α-AlF3(01-12) with one extra AlF3 formula unit, reaction Al* + F* + H2O(g) → Al(OH)* + HF(g) at the added Al atom (originally bonded to 5 F), 1.92 nm² surface cell by HSE06-D3(BJ)//r2SCAN+rVV10 (remark: not checked against measurements) -> reaction energy ΔE for taking up the ligand 0.04 eV
first saddle point for oxidation of the Si-Si bond of SiH2(SiH3)-SiH3, a cluster model of silicon, by the HO2⁻ anion in water, 4 further explicit waters, etchant at 1 mol/L, multistep oxidation; at this point: Si-O forms by B3LYP-D4/C-PCM -> length of the Si–Si bond to the leaving group 2.339 Å, imaginary-mode frequency ν_i (magnitude) 46 1/cm
amorphous mixed oxide of indium, gallium and zinc in the atomic proportions 3:1:1, Ga atom (bonded to 4 O; 2.36 Å from the defect) at interstitial H (charge -1; as a hydroxyl; nearest metals Ga at 2.4 Å, Zn at 2.5 Å, In at 2.6 Å, In at 2.8 Å and In at 2.9 Å) by HSE06 on r2SCAN geometries (remark: such values missed their lab check; a learned potential made the glass; it may ionize in a larger cell; metals trap two of the electrons, and in HSE06 such forms are almost never as stable as charge +1; includes a lasting rearrangement of the glass) -> ⁷¹Ga QCC (C_Q) 26.3 MHz
amorphous ternary oxide containing indium and zinc in a mole ratio of 5 to 1, O atom (bonded to 4 In; 2.99 Å from the defect) (the lower in coupling of 2 such) at an O vacancy with one H 2.8 Å away (charge -1; as H on metal; the missing O was bonded to 2 In and 1 Zn; the metals nearest to the vacant site are In at 1.8 Å, Zn at 1.9 Å, In at 2.5 Å, Zn at 2.7 Å and In at 3.6 Å) by HSE06 on r2SCAN geometries (remark: such values missed their lab check; a learned potential made the glass; it may ionize in a larger cell; metals trap two of the electrons, and in HSE06 such forms are almost never as stable as charge +1) -> ¹⁷O quadrupolar coupling constant C_Q -1.92 MHz
(0001) surface of β-Si3N4 covered with NH2 (6.0 nm⁻²) and NH (6.0 nm⁻²), reaction Ta-N-H* + Ti(NMe2)4 → Ta-N-Ti(NMe2)3* + HNMe2 (next cycle's ligand exchange; following N-H* + TaCl5 → N-TaCl4* + HCl and then N-TaCl4* + NH3 → N-TaCl3(NH2)* + HCl and then N-TaCl3(NH2)* + NH3 → N-TaCl2(NH2)2* + HCl and then N-TaCl2(NH2)2* + NH3 → N-TaCl(NH2)3* + HCl and then N-TaCl(NH2)3* + NH3 → N-Ta(NH2)4* + HCl; the grafted Ta is bonded to one NH of the surface), 1.50 nm² supercell by r2SCAN+rVV10 -> position of the slab's highest filled level on the vacuum scale prior to the reaction step -4.36 eV, E_LUMO − E_vac of the slab before reaction -0.98 eV
the reaction CHNCH* → CHNC* + H* on Pt(111) by harmonic transition-state theory on r2SCAN+rVV10//rev-vdW-DF2 (remark: the same calculation in rev-vdW-DF2 missed its lab check on barriers) -> log₁₀ of the forward rate constant k_f (s⁻¹) at 200 °C 5.7, log₁₀ of the forward rate constant k_f (s⁻¹) at 300 °C 7.1, log₁₀ of the forward rate constant k_f (s⁻¹) at 400 °C 8.0, log10 k_b (s⁻¹ per site, unit coverages) at 300 °C 6.4
Zn2SnO4 (P4122) containing 7.7×10²⁰ cm⁻³ substitutional Zr on Sn sites (6.25% site fraction), neutral dopants arranged periodically, fixed undoped r2SCAN cell, without spin-orbit interaction by LAK on r2SCAN geometries (remark: not checked against measurements) -> CB group velocity divided by that of the pristine host, corrected for supercell folding and taken at the level one electron per impurity atom would reach 0.99, conduction-band spectral weight after unfolding, at the energy one electron per impurity atom would reach 97 %, proportion of conduction-band wavefunction weight on Zr sites at E_F assuming one electron per dopant 0.2 %, conduction-band character from the original atom on the dopant site before substitution, at the one-electron-per-dopant Fermi level 1.4 %
As-site Ga near the Al2O3/GaAs(001) interface with arsenic-terminated GaAs, 9.4 Å into the GaAs from interface 2, the lower As-terminated (001) face of GaAs against Al2O3, at a site bonded to 4 Ga by HSE06 (remark: one site in one model; shallow levels aren't counted) -> lowest-energy charge state with the Fermi level at the GaAs valence band edge 0.00 e, stable charge state at the CBM of GaAs -2 e
bare AlN(10-10) surface, C atom (bonded to 3 H and Pt; C-Pt 2.07 Å) of adsorbed Pt(MeCp)Me3 (with a ligand detached from its metal), adsorbed at an areal density of 1.08/nm² by r2SCAN+rVV10 (remark: partly dissociated, with a bond stretched by over 18%) -> min. C-H bond distance 1.09 Å, largest bond length d(C–H) 1.11 Å, height above the topmost non-hydrogen atom of the adsorbate-free surface 2.1 Å
gamma-InSe, Sn at the Se position, substitutional 3a site bonded to 3 In, mean bond length at the site 2.65 Å, chemical-potential limit that minimises the formation energy, μ_Sn − μ_Sn(elemental) = -0.15 eV, μ_Se − μ_Se(elemental) = -1.31 eV by r2SCAN+rVV10 with HSE06 band edges (remark: not checked against measurements) -> defect formation energy of the +2 charge state for E_F at the valence band edge 1.64 eV, defect formation energy of the +1 charge state for E_F at the valence band edge 2.08 eV
reaction Rh(EtCp)(chd)* → Rh(cyclo[CH2CHCHCHCHCH])(EtCp)* + H* on Rh(211), chd: 1,3-cyclohexadiene by harmonic transition-state theory on rev-vdW-DF2 (remark: this method missed its lab check on barriers; an adsorbate's ring lies on the surface, and has nearly left its metal; further bonds break past the saddle) -> log₁₀ of the forward rate constant k_f (s⁻¹) at 200 °C 8.8, log₁₀ of the forward rate constant k_f (s⁻¹) at 300 °C 9.6, log₁₀ of the forward rate constant k_f (s⁻¹) at 400 °C 10.2
GeH4 on bare wurtzite-structured ZnO(10-10), molecular adsorption, coverage 0.75 nm⁻² by ωB97M-V//r2SCAN+rVV10 (remark: not checked against measurements; at best metastable, as a reacted form is lower in r2SCAN+rVV10) -> ΔE_ads (negative means binding) -0.47 eV
reaction H2* → 2 H* on Si-terminated tetragonal WSi2(112) precovered with 12.1 Si per nm², surface cell area 1.24 nm² by optB88-vdW//rev-vdW-DF2 (remark: not checked against measurements; the surface itself rearranges) -> reaction energy with each species adsorbed separately -0.48 eV
bilayer of PtSSe (S-Pt-Se from the bottom) on PtS2 in AbC AcB stacking, stacking written from the bottom layer up, anion sites capitalized, lattice mismatch fully accommodated by strain by rev-vdW-DF2 with spin-orbit coupling (remark: not checked against measurements) -> computed E_g 0.7 eV
(2×1)-reconstructed Si(100) surface with each dimer capped by one NH2 and one H and all NH2 on the same side of the row, band of the Si-N stretch of NH2 bonded to Si (4 modes per cell) at the reacting site before the step N-H* + MoO2Cl2 → N-MoO2Cl* + HCl, cell area 1.2 nm² by r2SCAN+rVV10 -> min. harmonic freq. in the band 794 1/cm, upper end of the band's harmonic frequency range 818 1/cm
an extra W atom in amorphous GeSe, charge +1, Fermi level at mid-gap, mean over cells' lowest sites by PBEsol on r2SCAN geometries (remark: not checked against measurements; a learned potential made the glass) -> E_sol vs. bulk W 0.95 eV, solution energy (atomic W reference) -8.19 eV
bare (0001) surface of hexagonal La2O3, band of the umbrella of CH3 bonded to Si (3 modes per cell) at the reacting site after the step SiMe3(NMe2) → SiMe3* + NMe2*, cell area 1.2 nm² by PBEsol (remark: not checked against measurements; the product may have lower forms) -> out-of-plane IR intensity per cell 14 km/mol
zircon-type ZrSiO4, Y–H defect pair (Y_Zr–H_i), most stable geometry for each charge state by DD-r2SCAN (remark: not checked against measurements) -> relaxation volume of the defect with charge 0 9.7 Å3, rate of change of formation energy with (001) in-plane biaxial tensile strain at charge 0 -216 meV/%, rate of change of the formation energy with uniaxial-stress tensile strain along [100], q = 0, lowest value over orientations -136 meV/%, dE_f/dε for uniaxial stress ∥ [100] (ε > 0 in tension, q = 0, max. over orientations) -69 meV/%
amorphous mixed oxide of indium, gallium and zinc in the atomic proportions 2:3:1, mean spectrum of 8 random O atoms, quenched structure 3, no defects, broadening of 1 eV, energy axis shifted so the ZnO peak matches experiment by LAK with a full core hole on r2SCAN geometries (remark: such values missed their lab check; a learned potential made the glass) -> O K-edge XANES onset energy at σ = 0.25 Mb 532.00 eV, O K-edge XAS centroid (528–548 eV) 538.60 eV, O K-edge NEXAFS peak position (1st of 2) 534.0 eV, E_peak (O K-edge XAS, 2nd of 2 peaks) 537.4 eV
Nb2O5 glass, one H2O molecule, at the bottleneck in one periodic cell, closest contact 1.65 Å between H of the gas and O of the glass, opening centred 2.38 Å from the nearest atom of the undisturbed structure by PBE0-D3(BJ) on r2SCAN+rVV10 geometries (remark: not checked against measurements; a learned potential made the glass; bonds of the glass change; for the intact gas, which may also react with the glass; a lower path may be missing) -> permeation barrier (highest point on the lowest-barrier path through the glass, relative to the free gas) -0.33 eV, E_TS − E_min for diffusion (TS: highest point of the easiest path through the glass, min: lowest-energy site) 1.05 eV
cyclo[CH2CH2CH2CH2CH2CH2CH2CH2] adsorbate on the Al/Cu-terminated (001) surface of CuAl in its η2 phase (axis setting b < c < a) by detailed balance with unit sticking on rev-vdW-DF2 (remark: this method missed its lab check on binding energies) -> log10 of the thermal desorption rate constant k_des in s⁻¹ at 200 °C 10.5, log10 of the thermal desorption rate constant k_des in s⁻¹ at 300 °C 11.5, log10 of the thermal desorption rate constant k_des in s⁻¹ at 400 °C 12.1
fluorinated α-Al2O3(1-102) (8.2 nm⁻² terminal F, 8.2 nm⁻² bridging F), Cl atom (bonded to Al of the surface) of reacted HfCl4 (split into Cl3Hf (on F) and Cl (on Al)), adsorbed at an areal density of 0.82/nm² by r2SCAN+rVV10 (remark: the surface is metastable, as it has a lower form; other products may be lower) -> adsorbate–surface Cl–Al bond length 2.04 Å, height above the topmost non-hydrogen atom of the adsorbate-free surface 2.0 Å
the reactant complex of the gas-phase ligand exchange CoCp2 + Al(CH3)3 → Co(CH3)Cp + Al(CH3)2Cp, doublet by ωB97X-D3(BJ) -> Al–C distance (bond formed in the reaction) 2.43 Å, Mayer bond order of the Al–C bond formed in the reaction 0.30
[Hf(C8H4O4)(OH)2(H2O)3] in water, distorted pentagonal bipyramidal, singlet, ligand bound by 2 carboxyl O; ligand, in any protonation state: phthalate by B3LYP-D4/C-PCM with no outer waters -> O-H bond distance (most positive H) 0.971 Å, zero-point energy correction 541.5 kJ/mol, hafnium coordination number (CN) 7
gaseous ScH, name: scandium monohydride by binary-encounter-Bethe (BEB) theory on G0W0 levels//ωB97X-D3(BJ) (remark: not checked against measurements; a ground state's spin is unsure; spin-contaminated) -> total ionization cross section at an incident electron energy of 50 eV 6.16 Å², total ionization cross section at an incident electron energy of 70 eV 5.99 Å², total ionization cross section at an incident electron energy of 100 eV 5.51 Å², total ionization cross section at an incident electron energy of 200 eV 4.11 Å², total ionization cross section at an incident electron energy of 500 eV 2.32 Å², total ionization cross section at an incident electron energy of 1000 eV 1.39 Å²
TiSi2 in Cmcm, no. 63, Ar interstitial defect, alternative low-energy site, Ar kicks out a host Si atom and occupies its site, coordinated by 2 Ti and 7 Si, 0.69 Å from the nearest ideal Si position, with host Si displaced off-lattice by RPBE on rescaled r2SCAN geometries (remark: not checked against measurements; the lowest interstitial has a host atom off its site, which may take a high barrier to reach; the small cell strains the interstitial, raising its energy) -> E − E_ref (no ZPE, ref. = most stable site in r2SCAN, with Ar adjacent to 2 Ti + 7 Si and host Si moved off-lattice) 0.07 eV
α-quartz SiO2(0001) with 9.7 geminal silanols per nm², band of the bend of OH bonded to Hf and Si (one mode per cell) at the reacting site after the step O-H* + HfCl4 → O-HfCl3* + HCl, cell area 1.4 nm² by rev-vdW-DF2 (remark: such values missed their lab check in r2SCAN+rVV10; the product may have lower forms) -> harmonic frequency 1170 1/cm
first intermediate on the neutral-water route for aqueous cleavage of the Si–O bond of Si(OSiH3)(OH)2–OH (cluster model of SiO2), 3 further explicit waters, in pure water, associative path; at this point: adduct by ωB97M-V/SMD//B3LYP-D4 -> Wiberg bond index of the Si–O bond to the leaving group 0.69, partial charge on the central Si from IAO population analysis 1.88 e, IAO atomic charge on the departing O atom -0.88 e
bixbyite In2O3, Tc at the In position, charge +2, spin 1, on the In site with 6 O at a mean 2.19 Å, about C2 symmetry, nucleus: In with 6 O at 2.12 to 2.31 Å, 3.38 Å from the atom with the most spin, mean of 2 alike by HSE06 (remark: the isotropic part lacks core polarization) -> smallest-magnitude principal component of the indium-115 hyperfine interaction 61.7 MHz, ¹¹⁵In A-tensor principal component (middle in magnitude) 62.0 MHz, largest-magnitude principal value of the ¹¹⁵In hyperfine tensor 70.2 MHz
bare GaAs (001) face with the α variant of the centered 4×4 reconstruction, reaction Si2H6(g) → SiH3* + SiH3* (dissociative adsorption; SiH3 goes to the Ga atom and SiH3 to the As atom) at the two atoms of one dimer (bare Ga and bare As), central dimer of the block, 1.28 nm² surface cell by transition-state theory on HSE06-D3(BJ)//r2SCAN+rVV10 (remark: r2SCAN+rVV10 missed its lab check on barriers) -> log10 of the number of barrier crossings per second per free site from the gas at 1 Torr, 400 °C -2.6, log10 of the number of barrier crossings per second per free site from the gas at 1 Torr, 550 °C -1.7, log10 of the number of barrier crossings per second per free site from the gas at 1 Torr, 700 °C -1.0, log10 k_ads→TS (k in s⁻¹) at 400 °C 2.9, log10 k_ads→TS (k in s⁻¹) at 550 °C 4.7, log10 k_ads→TS (k in s⁻¹) at 700 °C 6.0
N2O on PF3-precovered Ru(0001) (2.9 PF3/nm²), surface cell area 1.02 nm² by rev-vdW-DF2 (remark: this method missed its lab check on clean surfaces) -> binding energy to the surface (negative if bound) -1.19 eV
β-Ga2O3, C–Cl defect pair (C_O–Cl_O), charge 0, spin 1/2, on the O site with 3 Ga at a mean 1.91 Å and the O site with 4 Ga at a mean 2.01 Å, about Cs symmetry, nucleus: Cl with 3 Ga at 2.21 to 2.49 Å, part of the defect, 2.92 Å from the atom with the most spin by HSE06 (remark: this charge is never the stable one; the isotropic part lacks core polarization; in a test radical the isotropic part was over 25% off the all-electron value) -> isotropic part of the ³⁵Cl hyperfine interaction 1.56 MHz, b(³⁵Cl) (with A∥ = a + 2b) 2.42 MHz